DFT results

According to rev-vdW-DF2, the decomposition of the AlO adsorbate to Al and O adatoms on ruthenium (0001) has a d(Al–O) at the transition state for the bond being cleaved of 2.34 Å, a rigid-slab imaginary frequency at the first-order saddle point, given as a positive number of 157 cm⁻¹, a net atomic Bader charges summed over the adsorbate in the transition state of 0.08 e and a change in forward activation energy on including zero-point energy of -0.01 eV.
At the rev-vdW-DF2 level, Al–acac bond scission (Al(acac)(CH3)* → Al(CH3)* + acac*) over Al/Sc-terminated Al3Sc(111) (acac: acetylacetonate) (remark: DFT didn't follow the whole path) shows a d(Al–O) at the transition state for the bond being cleaved of 1.82 Å, a rigid-slab imaginary frequency at the first-order saddle point, given as a positive number of 122 cm⁻¹, a net atomic Bader charges summed over the adsorbate in the transition state of -1.98 e and a change in forward activation energy on including zero-point energy of 0.00 eV.